compound & space group & case & theory & energy of substitution [eV] \\
\hline
TaTi3Si2Ge2 & Pmm2, No. 25 & Nb_{Ta} defect, 1 in 4 & DFT (PBEsol) & -0.28 \\